Calculated properties

[HSE06 hybrid DFT] diamond cubic Si (space group Fd-3m, cubic), substitutional bismuth (Bi_Si), charge 0, spin 1/2, about Td symmetry, nucleus: Si with 4 Si at 2.36 Å, 4.48 Å from the atom with the most spin, mean of 6 alike (remark: the cell is far too small for this state; the isotropic part lacks core polarization): isotropic ²⁹Si hyperfine coupling a = -24.8 MHz, axial ²⁹Si hyperfine coupling b (A∥ = a + 2b) = 0.10 MHz
[PBEsol on HSE06 geometries] 3C-SiC (space group F-43m), Ag on Si's site, 3C polytype, charge -2, spin 1/2, about C3v symmetry, nucleus: Si with 4 C at 1.84 to 1.91 Å, 1.84 Å from the atom with the most spin, mean of 3 alike (remark: a mean over unlike nuclei or directions; the isotropic part lacks core polarization): isotropic ²⁹Si hyperfine coupling a = 13.5 MHz, axial ²⁹Si hyperfine coupling b (A∥ = a + 2b) = -0.04 MHz
[r2SCAN on HSE06 geometries] low quartz (SiO2), complex of sulfur incorporated on the oxygen sublattice and a silicon vacancy defect (S_O–v_Si), charge -1, spin 1/2, about C1 symmetry, nucleus: Si with 4 O at 1.58 to 1.65 Å, 3.23 Å from the atom with the most spin (remark: this charge is never the stable one; the isotropic part lacks core polarization): isotropic ²⁹Si hyperfine coupling a = 0.57 MHz, axial ²⁹Si hyperfine coupling b (A∥ = a + 2b) = -2.87 MHz
[r2SCAN on HSE06 geometries] zinc-blende SiGe, gold incorporated on the silicon sublattice (Au_Si), an ordered alloy, charge 0, spin 1/2, about Cs symmetry, nucleus: Si with 4 Ge at 2.38 to 2.41 Å, 2.38 Å from the atom with the most spin, mean of 2 alike (remark: not the lowest state that a search found; the ground state is unsure; sensitive to the k-mesh; the isotropic part lacks core polarization): isotropic ²⁹Si hyperfine coupling a = -16.1 MHz, axial ²⁹Si hyperfine coupling b (A∥ = a + 2b) = -4.07 MHz
[r2SCAN on HSE06 geometries] sinoite (Si2N2O), complex of carbon incorporated on the nitrogen sublattice and phosphorus incorporated on the silicon sublattice (C_N–P_Si), charge -1, spin 1/2, about C1 symmetry, nucleus: Si with 1 O at 1.63 Å and 3 N at 1.73 to 1.75 Å, 2.99 Å from the atom with the most spin (remark: this charge is never the stable one; the isotropic part lacks core polarization): isotropic ²⁹Si hyperfine coupling a = 6.42 MHz, axial ²⁹Si hyperfine coupling b (A∥ = a + 2b) = -1.17 MHz